Calculated properties

The reaction [C5H7O2]* + Hf(MeCp)2Me2 → Me* + [C5H7O2]Hf(MeCp)2Me* (Hf(MeCp)2Me2 = dimethylbis(methylcyclopentadienyl)hafnium) at a full inhibitor layer of acetylacetone (enol) (bound by Hacac + OH* → C5H7O2* + H2O; 3.3 per nm²) on a-HfO2 slab with 6.7 surface OH per nm² (1.19 nm² cell, gas at 10 Pa) was studied in transition-state theory on r²SCAN+rVV10 (remark: not checked against measurements; from a constrained structure, not a true saddle; one patch of a glass that a learned potential made; the final products' energy is unknown; with estimated vibrations), where its log10(net TOF / s⁻¹) at 150 °C, without competing reactions equals -30.5, its log10(net TOF / s⁻¹) at 250 °C, without competing reactions equals -25.3 and its log10(net TOF / s⁻¹) at 350 °C, without competing reactions equals -21.7. Within transition-state theory on rev-vdW-DF2//r²SCAN+rVV10, the reaction [C3H5O]* + HfCl4 → Cl* + [C3H5O]HfCl3 at a full inhibitor layer of acetone (bound by acetone → C3H5O* + ½ H2; 4.7 per nm²) on pristine W(110) (1.48 nm² cell, gas at 10 Pa) (remark: not checked against measurements; from a constrained structure, not a true saddle; the top may be a constrained point on the way into the layer; with estimated vibrations) is found to have a log10(net TOF / s⁻¹) at 150 °C, without competing reactions of 1.1, a log10(net TOF / s⁻¹) at 250 °C, without competing reactions of 0.7 and a log10(net TOF / s⁻¹) at 350 °C, without competing reactions of 0.4. Within transition-state theory on rev-vdW-DF2//r²SCAN+rVV10, the reaction HfCl4 → HfCl3* + Cl* at a full inhibitor layer of pyridine (bound by pyridine → C5H4N* + ½ H2; 4.5 per nm²) on clean (100)-oriented TiN surface (1.78 nm² cell, gas at 10 Pa) (remark: not checked against measurements; from a constrained structure, not a true saddle; other bonds change too; the inhibitors move aside, over an unknown barrier; the product can fall back, so it assumes a further step that takes 1 s; the top may be a constrained point on the way into the layer; the top may be too high; with estimated vibrations) is found to have a log10(net TOF / s⁻¹) at 150 °C, without competing reactions of -19.9. The reaction O-[C3H9Si]* + MoCl5 → O-MoCl4* + [C3H9Si]Cl at a full inhibitor layer of (dimethylamino)trimethylsilane (bound by SiMe3(NMe2) + H* → SiC3H9* + C2H7N; 2.5 per nm²) on alpha-cristobalite SiO2(101) with 4.9 surface hydroxyls per nm² present as single silanols (1.63 nm² cell, gas at 10 Pa) was studied in transition-state theory on r²SCAN+rVV10 (remark: not checked against measurements; a higher saddle may lie on the way; with estimated vibrations), where its log10(net TOF / s⁻¹) at 250 °C, without competing reactions equals -27.2, its log10(net TOF / s⁻¹) at 400 °C, without competing reactions equals -21.6 and its log10(net TOF / s⁻¹) at 550 °C, without competing reactions equals -18.0. The reaction AlHMe2 → AlHMe* + Me* (AlHMe2 = hydridodimethylaluminium) on pristine Ru(0001) (1.01 nm² cell, gas at 10 Pa) was studied in transition-state theory on r²SCAN+rVV10 (remark: this method missed its lab check on sticking probabilities; an upper limit; no saddle was found; other bonds change too), where its log10(net TOF / s⁻¹) at 150 °C, without competing reactions equals 4.5, its log10(net TOF / s⁻¹) at 250 °C, without competing reactions equals 4.5, its log10(net TOF / s⁻¹) at 350 °C, without competing reactions equals 4.4 and its log10(net TOF / s⁻¹) at 450 °C, without competing reactions equals 4.4. The reaction [C2H4S2]H* + Ru(EtCp)2 → [C2H4S2]Ru(EtCp)* + EtCpH (Ru(EtCp)2 = bis(ethylcyclopentadienyl)ruthenium) at a full inhibitor layer of 1,2-ethanedithiol (bound by ethanedithiol → C2H5S2* + ½ H2; 6.1 per nm²), less one molecule per cell, on pristine Cu(111) (1.48 nm² cell, gas at 10 Pa) was studied in transition-state theory on rev-vdW-DF2//r²SCAN+rVV10 (remark: not checked against measurements; a higher saddle may lie on the way; an unconfirmed saddle; the product can fall back, so it assumes a further step that takes 1 s; the reference layer relaxed to a lower form; with estimated vibrations), where its log10(net TOF / s⁻¹) at 150 °C, without competing reactions equals -7.2, its log10(net TOF / s⁻¹) at 250 °C, without competing reactions equals -8.2 and its log10(net TOF / s⁻¹) at 350 °C, without competing reactions equals -8.3.